Compound, Case, Functional, Remark, Vacuum-level shift on going from the negatively to the positively polarised face [eV]
isolated slab with 8 metal-atom layers built from bulk ferroelectric Pca21 ZrO2 in the (101) orientation, "polar axis c, with 1 × (Cl⁻ added on the positive face and H⁺ added on the negative face) per 37 Å² cell", PBEsol on r2SCAN+rVV10 geometries, not checked against measurements; sensitive to the arrangement of H, 1.08